Relaxed structures from a DFT study of F on Te's site in CdTe (F-43m)

They can include metastable forms, forms that only their symmetry keeps from distorting, and reference structures, such as a clean host or a free molecule. Many lattices were held, and may come from another functional. Learned potentials proposed many of the starting structures, and made any amorphous part.

A supercell with the defect (108 Cd, 1 F and 107 Te atoms, charge -1), relaxed in r2SCAN:
216
Lattice="0 0 19.6721 0 19.6724 0 -19.6724 0 0" pbc="T T T"
Cd -3.303 3.209 0.04
Cd -16.386 3.291 0
Cd -0.021 6.546 0.013
Cd -9.831 9.835 0
Cd -16.438 9.856 -0.001
Cd -3.284 9.855 0.013
Cd -6.542 13.149 0.026
Cd -9.822 16.398 0.013
Cd -19.523 19.567 0.106
Cd -3.17 17.041 0.658
Te -11.475 1.643 1.643
Te -14.749 4.93 1.641
Te -8.192 4.913 1.639
Te -1.644 4.889 1.642
Te -18.049 8.195 1.644
Te -11.473 8.196 1.642
Te -4.917 8.195 1.643
Te -14.753 11.464 1.634
Te -8.194 11.477 1.641
Te -1.644 11.502 1.641
Te -17.996 14.725 1.596
Te -11.476 14.748 1.64
Te -4.91 14.817 1.61
Te -14.743 18.03 1.642
Te -8.181 18.034 1.638
F -0.326 18.044 1.631
Te -4.904 1.572 1.674
Te -17.993 1.668 1.679
Cd -3.173 19.004 2.624
Cd -3.304 13.184 3.243
Cd -19.514 16.513 3.161
Cd -16.356 0.017 3.293
Cd -6.537 3.245 3.255
Cd -0.086 3.19 3.327
Cd -13.104 3.294 3.281
Cd -16.426 6.531 3.28
Cd -3.28 6.536 3.271
Cd -9.815 6.563 3.278
Cd -13.132 9.814 3.284
Cd -0.018 9.85 3.278
Cd -6.541 9.855 3.284
Cd -16.384 13.111 3.277
Cd -9.85 13.097 3.282
Cd -13.111 16.389 3.284
Cd -6.557 16.36 3.313
Cd -9.822 19.66 3.275
Te -1.788 1.37 4.649
Te -1.604 14.895 4.777
Te -8.202 1.641 4.92
Te -14.73 1.662 4.938
Te -18.079 4.882 4.904
Te -11.467 4.934 4.925
Te -4.903 4.883 4.909
Te -14.787 8.184 4.921
Te -8.174 8.198 4.923
Te -1.646 8.192 4.911
Te -18.048 11.493 4.913
Te -11.494 11.458 4.925
Te -4.896 11.503 4.911
Te -8.233 14.736 4.936
Te -14.752 14.75 4.922
Te -11.476 18.033 4.925
Te -17.994 18.078 4.947
Te -4.91 18.062 4.855
Cd -3.227 3.107 6.393
Cd -0.09 0.055 6.473
Cd -6.526 6.536 6.545
Cd -3.269 9.851 6.546
Cd -0.042 13.208 6.464
Cd -3.304 16.43 6.488
Cd -6.542 19.647 6.524
Cd -13.105 0.003 6.568
Cd -16.42 3.279 6.555
Cd -9.828 3.28 6.557
Cd -0.028 6.53 6.554
Cd -13.13 6.559 6.559
Cd -16.426 9.839 6.553
Cd -9.832 9.832 6.555
Cd -13.127 13.108 6.565
Cd -6.557 13.12 6.553
Cd -16.383 16.395 6.562
Cd -9.85 16.389 6.575
Te -1.686 4.84 8.12
Te -18.079 1.628 8.162
Te -4.907 1.626 8.165
Te -11.472 1.65 8.21
Te -14.773 4.918 8.198
Te -8.186 4.922 8.198
Te -18.062 8.186 8.191
Te -11.48 8.195 8.198
Te -4.903 8.198 8.189
Te -14.777 11.47 8.203
Te -8.191 11.471 8.201
Te -1.621 11.519 8.153
Te -11.494 14.748 8.214
Te -18.048 14.759 8.179
Te -4.896 14.762 8.169
Te -14.753 18.038 8.208
Te -8.195 18.032 8.194
Te -1.644 18.032 8.17
Cd -16.438 0.002 9.816
Cd -9.831 0 9.836
Cd -13.132 3.282 9.841
Cd -6.529 3.271 9.813
Cd -0.031 3.277 9.813
Cd -3.264 6.525 9.8
Cd -16.418 6.554 9.837
Cd -9.835 6.555 9.835
Cd -13.124 9.835 9.837
Cd -6.543 9.834 9.838
Cd -0.019 9.849 9.823
Cd -16.426 13.12 9.834
Cd -9.832 13.118 9.839
Cd -3.269 13.127 9.821
Cd -6.541 16.389 9.817
Cd -0.018 16.395 9.822
Cd -3.284 19.659 9.817
Cd -13.132 16.388 9.858
Te -14.788 1.641 11.464
Te -8.177 1.641 11.471
Te -1.649 1.631 11.473
Te -18.067 4.914 11.468
Te -11.483 4.921 11.475
Te -4.903 4.913 11.474
Te -14.773 8.198 11.475
Te -8.191 8.196 11.477
Te -1.657 8.199 11.473
Te -18.062 11.482 11.486
Te -11.48 11.474 11.477
Te -4.902 11.483 11.473
Te -8.174 14.749 11.474
Te -14.786 14.751 11.488
Te -1.646 14.761 11.48
Te -18.049 18.028 11.477
Te -11.473 18.03 11.476
Te -4.918 18.03 11.477
Cd -13.127 0.006 13.09
Cd -6.543 0.003 13.129
Cd -16.427 3.279 13.115
Cd -9.825 3.282 13.103
Cd -3.276 3.274 13.131
Cd -0.034 6.544 13.128
Cd -13.13 6.559 13.113
Cd -6.541 6.559 13.113
Cd -16.418 9.836 13.119
Cd -9.835 9.837 13.118
Cd -3.264 9.872 13.147
Cd -13.129 13.114 13.114
Cd -6.526 13.126 13.135
Cd -0.029 13.118 13.142
Cd -16.426 16.392 13.141
Cd -9.816 16.394 13.109
Cd -3.281 16.402 13.135
Cd -0.021 19.66 13.125
Te -11.489 1.649 14.733
Te -14.778 4.923 14.749
Te -8.189 4.923 14.749
Te -11.467 14.747 14.738
Te -14.75 18.032 14.743
Te -18.052 1.633 14.767
Te -4.897 1.628 14.78
Te -1.622 4.871 14.801
Te -18.067 8.204 14.758
Te -11.483 8.197 14.752
Te -4.902 8.198 14.76
Te -14.773 11.475 14.754
Te -8.185 11.474 14.751
Te -1.686 11.552 14.832
Te -18.079 14.768 14.79
Te -4.903 14.763 14.787
Te -8.193 18.034 14.758
Te -1.645 18.031 14.782
Cd -16.387 0.001 16.383
Cd -9.85 0.005 16.376
Cd -13.123 3.29 16.383
Cd -6.55 3.279 16.393
Cd -3.276 6.541 16.399
Cd -16.427 6.557 16.393
Cd -9.824 6.569 16.389
Cd -13.132 9.832 16.39
Cd -6.529 9.858 16.401
Cd -0.031 9.858 16.394
Cd -16.42 13.117 16.393
Cd -9.829 13.114 16.392
Cd -13.104 16.391 16.378
Cd -6.538 16.416 16.424
Cd -0.041 3.181 16.491
Cd -0.087 16.346 16.481
Cd -3.303 19.634 16.462
Cd -3.228 13.278 16.564
Te -14.752 1.645 18.028
Te -8.229 1.66 18.012
Te -18.052 4.905 18.038
Te -11.488 4.939 18.023
Te -4.896 4.891 18.045
Te -14.788 8.208 18.032
Te -8.177 8.201 18.031
Te -1.649 8.198 18.041
Te -18.08 11.51 18.043
Te -11.472 11.462 18.022
Te -4.907 11.507 18.046
Te -14.73 14.734 18.011
Te -8.202 14.752 18.032
Te -17.993 17.993 18.006
Te -11.475 18.03 18.029
Te -4.906 17.999 18.097
Te -1.609 1.501 18.171
Te -1.787 15.022 18.3
Cd -6.551 0.037 19.635
Cd -0.09 13.198 19.617
Cd -13.115 0.002 19.67
Cd -9.85 3.296 19.667
Cd -6.543 6.542 19.67
Cd -13.127 6.582 19.666
Cd -13.105 13.104 19.669
Cd -16.356 16.377 19.657

A supercell with the defect (108 Cd, 1 F and 107 Te atoms, charge +1), relaxed in r2SCAN:
216
Lattice="0 0 19.6721 0 19.6724 0 -19.6724 0 0" pbc="T T T"
Cd -16.357 3.316 -0.001
Cd -9.824 3.283 0.008
Cd -6.563 6.544 0.01
Cd -16.389 9.849 0.008
Cd -9.845 9.828 -0.001
Cd -13.129 13.111 0.009
Cd -6.597 13.076 -0.002
Cd -6.558 0.018 0.054
Cd -3.299 3.28 0.06
Cd -19.655 13.115 0.053
Cd -16.392 16.376 0.06
Te -11.474 1.641 1.639
Te -14.737 4.935 1.647
Te -1.636 4.932 1.638
Te -18.031 8.199 1.64
Te -4.919 8.192 1.64
Te -1.644 11.462 1.636
Te -11.48 14.753 1.639
Te -14.74 18.037 1.639
Te -8.21 18.028 1.636
Te -4.77 1.489 1.692
Te -17.995 1.678 1.687
Te -8.146 4.867 1.661
Te -11.475 8.198 1.656
Te -14.805 11.526 1.66
Te -8.213 11.459 1.651
Te -4.959 14.714 1.687
Te -18.183 14.903 1.691
F -1.628 18.048 2.588
Cd -9.841 0.002 3.282
Cd -6.473 3.19 3.261
Cd -13.106 3.285 3.283
Cd -0.019 3.323 3.299
Cd -9.81 6.535 3.269
Cd -16.388 6.567 3.283
Cd -3.28 6.563 3.289
Cd -6.563 9.822 3.281
Cd 0.001 9.832 3.283
Cd -13.138 9.863 3.269
Cd -9.851 13.11 3.281
Cd -3.262 13.071 3.297
Cd -16.483 13.199 3.261
Cd -13.11 16.393 3.289
Cd -6.603 16.411 3.298
Cd -16.351 19.654 3.299
Cd -0.17 16.565 3.373
Cd -3.109 19.505 3.372
Te -14.746 1.649 4.925
Te -8.178 1.627 4.907
Te -1.595 1.63 4.931
Te -18.023 4.927 4.925
Te -11.464 4.918 4.915
Te -4.909 4.9 4.905
Te -14.754 8.208 4.916
Te -8.197 8.187 4.918
Te -1.639 8.198 4.922
Te -18.045 11.495 4.906
Te -11.485 11.475 4.918
Te -4.929 11.466 4.923
Te -8.206 14.743 4.924
Te -14.772 14.762 4.905
Te -1.685 14.765 4.927
Te -11.474 18.033 4.922
Te -4.906 17.987 4.927
Te -18.042 18.077 4.93
Cd -9.82 3.274 6.544
Cd -3.276 3.272 6.547
Cd -6.554 6.542 6.546
Cd -13.111 6.561 6.546
Cd -16.399 9.853 6.544
Cd -13.131 13.118 6.546
Cd -0.004 13.13 6.548
Cd -16.401 16.396 6.546
Cd -6.542 19.667 6.548
Cd -19.643 0.03 6.618
Cd -13.108 0.004 6.564
Cd -16.383 3.29 6.564
Cd -19.669 6.565 6.563
Cd -9.84 9.832 6.553
Cd -3.284 9.832 6.566
Cd -6.566 13.107 6.566
Cd -9.842 16.389 6.565
Cd -3.308 16.364 6.616
Te -11.465 1.644 8.191
Te -4.912 1.635 8.189
Te -18.007 1.665 8.232
Te -14.744 4.928 8.198
Te -8.194 4.916 8.192
Te -1.636 4.911 8.186
Te -18.028 8.207 8.191
Te -11.477 8.195 8.196
Te -4.922 8.187 8.191
Te -14.757 11.478 8.192
Te -8.205 11.467 8.199
Te -1.639 11.482 8.187
Te -11.486 14.75 8.191
Te -4.942 14.73 8.233
Te -18.037 14.76 8.19
Te -14.761 18.035 8.186
Te -8.191 18.032 8.187
Te -1.639 18.032 8.198
Cd -16.373 0.002 9.848
Cd -9.834 0 9.832
Cd -3.281 -0.001 9.835
Cd -13.103 3.286 9.831
Cd -6.554 3.277 9.825
Cd 0.002 3.3 9.848
Cd -16.387 6.571 9.831
Cd -9.835 6.555 9.834
Cd -3.276 6.55 9.823
Cd -13.117 9.837 9.835
Cd -6.557 9.83 9.834
Cd 0 9.839 9.832
Cd -16.396 13.118 9.826
Cd -9.843 13.116 9.834
Cd -3.283 13.091 9.848
Cd -13.122 16.396 9.824
Cd -6.582 16.39 9.848
Cd -0.001 16.392 9.836
Te -14.739 1.648 11.482
Te -8.196 1.643 11.469
Te -1.643 1.649 11.469
Te -18.024 4.933 11.482
Te -11.471 4.92 11.48
Te -4.92 4.918 11.467
Te -14.752 8.202 11.48
Te -8.196 8.192 11.479
Te -1.64 8.194 11.463
Te -18.03 11.476 11.47
Te -11.48 11.475 11.479
Te -4.924 11.461 11.485
Te -8.211 14.748 11.485
Te -1.64 14.746 11.469
Te -14.754 14.752 11.468
Te -18.024 18.03 11.47
Te -11.478 18.032 11.463
Te -4.926 18.032 11.468
Cd -19.649 0.026 13.083
Cd -13.093 0.01 13.112
Cd -6.558 0.005 13.101
Cd -16.38 3.292 13.113
Cd -9.829 3.282 13.114
Cd -3.286 3.285 13.106
Cd -6.557 6.549 13.115
Cd -19.662 6.58 13.112
Cd -13.111 6.561 13.117
Cd -16.392 9.843 13.115
Cd -9.838 9.834 13.116
Cd -3.287 9.811 13.11
Cd -19.668 13.114 13.102
Cd -13.124 13.114 13.115
Cd -6.568 13.104 13.112
Cd -16.388 16.387 13.106
Cd -9.863 16.386 13.11
Cd -3.303 16.37 13.088
Te -1.648 4.937 14.735
Te -1.632 11.459 14.734
Te -14.737 18.026 14.737
Te -8.213 18.041 14.733
Te -1.64 18.034 14.694
Te -18.027 1.646 14.753
Te -11.465 1.645 14.763
Te -4.921 1.642 14.75
Te -14.748 4.924 14.759
Te -8.19 4.912 14.761
Te -18.027 8.207 14.764
Te -11.475 8.197 14.762
Te -4.921 8.185 14.764
Te -14.761 11.482 14.762
Te -8.202 11.471 14.761
Te -4.924 14.748 14.753
Te -18.032 14.752 14.751
Te -11.488 14.751 14.764
Cd -0.02 16.416 16.325
Cd -3.261 19.653 16.324
Cd -16.356 0.004 16.355
Cd -9.832 0.001 16.396
Cd -13.109 3.289 16.393
Cd -6.552 3.281 16.401
Cd 0.002 3.318 16.353
Cd -3.283 6.548 16.404
Cd -16.383 6.564 16.394
Cd -9.833 6.553 16.393
Cd -13.119 9.84 16.394
Cd -6.567 9.825 16.393
Cd 0.001 9.842 16.397
Cd -16.394 13.121 16.401
Cd -9.848 13.107 16.392
Cd -3.282 13.078 16.354
Cd -13.125 16.39 16.403
Cd -6.596 16.39 16.353
Te -14.756 1.643 18.029
Te -8.177 1.63 18.05
Te -1.682 1.672 17.993
Te -18.03 4.915 18.029
Te -11.466 4.916 18.042
Te -14.756 8.206 18.042
Te -8.195 8.187 18.042
Te -1.638 8.195 18.031
Te -11.485 11.477 18.042
Te -4.921 11.477 18.029
Te -1.599 14.725 17.993
Te -8.196 14.751 18.03
Te -18.001 17.992 17.995
Te -11.476 18.034 18.031
Te -4.95 18.073 17.992
Te -4.908 4.899 18.055
Te -18.042 11.496 18.05
Te -14.774 14.764 18.054
Cd -19.309 0.366 19.315
Cd -3.652 16.023 19.313
Cd -13.111 0.01 19.665
Cd -19.663 6.562 19.665
Cd -13.102 6.571 19.669
Cd -3.288 9.826 19.664
Cd -9.847 16.385 19.664
